| Formula | Space group | Method | Average bond length from Al to its 6 closest atoms [Å] |
|---|---|---|---|
| Al₅ScY₂N₈ | #1 | DFT-PBEsol | 2.147 |
| InAlMgS₄ | #74 | DFT-PBE | 2.471 |
| YSc2Al2N5 | Immm | DFT-PBEsol | 2.188 |
| InAl₃Sc₆N₁₀ | #38 | DFT-r2SCAN | 2.174 |
| AlP3O9 | Cc | DFT-PBE | 1.906 |
| Al₂Sc₄YN₇ | #8 | DFT-PBEsol | 2.153 |
| InAl₂Sc₃N₆ | #25 | DFT-PBEsol | 2.133 |
| InAl₂Sc₃Y₂N₈ | #25 | DFT-PBE | 2.208 |